Simulation summary

1. Mo(NH₂)(CO)₄* dissociation to Mo(CO)₄* + NH₂* on β-Mo₂N(001) (Mo/N termination): rev-vdW-DF2 TS Mo···N distance (bond cleavage) 3.32 Å, magnitude of the imaginary vibrational wavenumber at the saddle point, slab kept rigid 145 cm-1, net QTAIM charge on the adsorbate in the transition state -1.98 e, zero-point vibrational energy correction to the forward reaction barrier -0.06 eV